{"compound": "Ba2SnPbTi4O12", "space_group": "Amm2", "method": "SevenNet-l3i5 (machine-learned potential)", "heat of formation [eV/atom]": -2.71}
{"compound": "TaW5Mo2", "space_group": "Pm", "system": "neutral vacancy on the W sublattice (next to 2 Mo, 2 Ta and 4 W), supercell of 32 atoms", "method": "r2SCAN", "avg. 1NN radial relaxation around the defect (+ outward, − inward) [angstrom]": -0.031, "maximum displacement of a host atom from its unrelaxed position [angstrom]": 0.091}